DFT results

RhIr2 (P-3m1, trigonal) | MACE-MPA-0 (machine-learned potential) | energy of formation: -0.01 eV per atom
PbAl2ZrO6 (I-42m), at 20 GPa | r2SCAN | volume: 9.5 Å³ per atom